Computed values

We ran r2SCAN+rVV10//rev-vdW-DF2 on NO(ads) on Mo(110) (remark: the same calculation in rev-vdW-DF2 missed its lab check on binding energies) and found that its Gibbs free energy change on adsorption (harmonic) at 200 °C and 10 Pa is -2.73 eV, its Gibbs free energy change on adsorption (harmonic) at 300 °C and 10 Pa is -2.48 eV and its Gibbs free energy change on adsorption (harmonic) at 400 °C and 10 Pa is -2.23 eV.